DFT results

Q: What does AM05 give for Li_{Mg} (site 5 of 5) in Mg₁₅Co [P6̄m2] (1 out of 45)?
A: The DOS near E_F (about ±0.4 eV) is 0.542 states/eV per atom, the spin polarization P close to the Fermi level is -29.36 % and the largest local spin magnetic moment μ_spin is 1.179 μ_B.

Task: estimate the GGA-PBEsol result for Pb_{Ag} (10-fold site) in CaAg₆Ga₄ [P6̄m2] (1 out of 18).
Answer: DOS near E_F (about ±0.4 eV) 0.332 states/eV per atom

Task: estimate the r²SCAN result for LaRuFeP₂ [I4̄m2].
Answer: DOS near E_F (about ±0.4 eV) 0.562 states/eV per atom

Task: estimate the HSE result for Pt₃AuZn₂ [P4/mmm].
Answer: DOS near E_F (about ±0.4 eV) 0.256 states/eV per atom

Task: estimate the rev-vdW-DF2 result for ordered SrMg₀.₅Zn₀.₅ [R3m].
Answer: DOS near E_F (about ±0.4 eV) 0.906 states/eV per atom

Task: estimate the GGA-PBEsol result for Bi_{Si} (site 9 of 10) in Sn₃GeSi₁₀ [Cm] (1 out of 50).
Answer: DOS near E_F (about ±0.4 eV) 0.156 states/eV per atom

Task: estimate the GGA-PBEsol result for Ti₃B₄ [C2/m].
Answer: DOS near E_F (about ±0.4 eV) 0.411 states/eV per atom

Task: estimate the GGA-PBEsol result for Nᵢ× in Y₃Al₄Ge₂ [P31m] (27 atoms per supercell).
Answer: DOS near E_F (about ±0.4 eV) 0.371 states/eV per atom

Task: estimate the r²SCAN result for Re_{Pd} in Pd₂In₃ [P3̄m1] (1 out of 12) (remark: doubtful).
Answer: DOS near E_F (about ±0.4 eV) 0.327 states/eV per atom

Q: What does optB88-vdW give for Ge_{Al} (5-fold site) in Y₃Ag₃Al₈ [C2/m] (1 out of 16)?
A: The DOS near E_F (about ±0.4 eV) is 0.387 states/eV per atom.

Q: What does r²SCAN give for Ti_{Hf} in Hf₄AlP [I422] (1 out of 16)?
A: The DOS near E_F (about ±0.4 eV) is 0.433 states/eV per atom.

Task: estimate the r²SCAN result for Ni₂Fe₂Co₃ [Cm].
Answer: DOS near E_F (about ±0.4 eV) 0.839 states/eV per atom, spin polarization P close to the Fermi level -68.60 % and largest local spin magnetic moment μ_spin 2.759 μ_B

Q: What does HSE give for a neutral Sb vacancy in In3SbSe2 [I4/mmm] (30-atom cell)?
A: The DOS near E_F (about ±0.4 eV) is 0.237 states/eV per atom.

Q: What does r²SCAN+rVV10 give for HfNi₁₅Mn₁₆ [Fm3̄m]?
A: The DOS near E_F (about ±0.4 eV) is 0.479 states/eV per atom, the spin polarization P close to the Fermi level is -30.32 % and the largest local spin magnetic moment μ_spin is 3.818 μ_B.

Task: estimate the TM result for rutile VO2 [P42/mnm].
Answer: DOS near E_F (about ±0.4 eV) 0.478 states/eV per atom, spin polarization P close to the Fermi level 92.86 % and largest local spin magnetic moment μ_spin 1.051 μ_B

Task: estimate the r²SCAN result for Cu_{Ta} (site 2 of 2) in 4Hb-tantalum diselenide [P6₃/mmc] (1 out of 12).
Answer: DOS near E_F (about ±0.4 eV) 0.542 states/eV per atom

Task: estimate the r²SCAN result for Co_{Ni} (site 1 of 4) in Ni₂InSn [Pmm2] (1 out of 12).
Answer: DOS near E_F (about ±0.4 eV) 0.489 states/eV per atom

Task: estimate the GGA-PBEsol result for WIr₂Al₈ [Immm].
Answer: DOS near E_F (about ±0.4 eV) 0.260 states/eV per atom, isotropic shear modulus μ (Hill approximation) 95.78 GPa, aggregate Young's modulus Y (VRH) 239.4 GPa, VRH Poisson's ratio 0.249, longitudinal sound speed in the polycrystalline material 6.035 km s⁻¹ and transverse sound velocity v_t of the polycrystalline aggregate 3.486 km s⁻¹

Task: estimate the GGA-PBEsol result for ordered CsRu₂As₀.₅P₁.₅ [Amm2].
Answer: DOS near E_F (about ±0.4 eV) 0.515 states/eV per atom, isotropic shear modulus μ (Hill approximation) 30.48 GPa, aggregate Young's modulus Y (VRH) 75.93 GPa, maximum phonon frequency at Γ (simulation cell) 408.1 cm-1, ΔH_mix relative to CsRu₂As₂ (I4/mmm) and CsRu₂P₂ (I4/mmm) -1.968 meV per atom and VRH Poisson's ratio 0.246

Task: estimate the r²SCAN result for Ir₂Co₈NiPt [C2].
Answer: DOS near E_F (about ±0.4 eV) 0.931 states/eV per atom, spin polarization P close to the Fermi level -58.43 % and largest local spin magnetic moment μ_spin 1.960 μ_B

Q: What does OFR2 give for vanadium disilicide [I4/mmm]?
A: The DOS near E_F (about ±0.4 eV) is 0.426 states/eV per atom.

Q: What does N12 give for Bi_{Sb} (next to 2 Mo, 3 Sb and 1 V) in VMoSb₄ [Cm] (1 out of 24)?
A: The DOS near E_F (about ±0.4 eV) is 0.526 states/eV per atom.

Task: estimate the GGA-PBEsol result for Y₈O₃N [C222].
Answer: DOS near E_F (about ±0.4 eV) 0.718 states/eV per atom and ΔH_mix relative to Y₂O (I41/amd) and Y₂N (I41/amd) -11.82 meV per atom

Task: estimate the GGA-PBEsol result for P substituting for N (site 1 of 5) in TaW3MoN5 [P3m1] (1 in 20).
Answer: DOS near E_F (about ±0.4 eV) 0.433 states/eV per atom

Q: What does r²SCAN give for Rb substituting for Ba in Ba2CuN2 [I4/mmm] (1 in 10)?
A: The DOS near E_F (about ±0.4 eV) is 0.614 states/eV per atom.

Task: estimate the r²SCAN result for a neutral O vacancy (site 5 of 8) in MgV4O8 [Pm] (26-atom cell).
Answer: DOS near E_F (about ±0.4 eV) 0.347 states/eV per atom, net μ_spin per cell 12 μ_B and largest local spin magnetic moment μ_spin 1.515 μ_B

Task: estimate the r²SCAN result for Cr_{Al} in tau-manganese aluminum [P4/mmm] (1 out of 16) (remark: doubtful).
Answer: DOS near E_F (about ±0.4 eV) 0.545 states/eV per atom, spin polarization P close to the Fermi level -40.36 %, net μ_spin per cell 39.93 μ_B and largest local spin magnetic moment μ_spin 3.234 μ_B

Task: estimate the r²SCAN+SOC result for P_{B} in orthorhombic tungsten monoboride (dopant: P, 12.5%).
Answer: DOS near E_F (about ±0.4 eV) 0.354 states/eV per atom

Task: estimate the r²SCAN+rVV10 result for La_{Ti} in Ti₃Ni₄ [R3̄] (1 out of 12).
Answer: DOS near E_F (about ±0.4 eV) 0.719 states/eV per atom

Q: What does r²SCAN give for TiCo6Al5 [Cmmm]?
A: The DOS near E_F (about ±0.4 eV) is 0.604 states/eV per atom.

Task: estimate the r²SCAN+SOC result for Ta_{Ti} in Ti₂Rh₆B [Fm3̄m] (1 out of 8).
Answer: DOS near E_F (about ±0.4 eV) 0.518 states/eV per atom

Q: What does GGA-PBEsol give for Co substituting for Mn in TaMnB4 [P6/mmm] (1 in 8)?
A: The DOS near E_F (about ±0.4 eV) is 0.309 states/eV per atom, the spin polarization P close to the Fermi level is 1.59 %, the net μ_spin per cell is 3.162 μ_B and the largest local spin magnetic moment μ_spin is 1.991 μ_B.